Simulation summary

Q: What does HSE06 (relaxed in HSE06) give for the V_O-2H complex in a-GaZnO with Ga:Zn = 1:5 (remark: a learned potential made the glass; not checked against measurements)?
A: The site-to-site standard deviation of the lowest single-hop barrier from two metal-bound H atoms to one metal-bound H and a hydroxyl group in charge state 0 is 0.49 eV and the standard deviation across sites of the lowest single-step barrier for H2 formation from two metal-bound H atoms in charge state 0 is 0.33 eV.